Calculated properties

[RPBE] W at the Σ9 (114)[1-10] symmetric tilt grain boundary in fcc Rh, one solute atom per 1.23 nm² (remark: only its sign in r2SCAN was checked against measurements; the fracture surfaces are metastable): Rice-Wang change in work of separation per solute atom, solute at its most stable site on either fracture surface (negative if embrittling) = -0.34 eV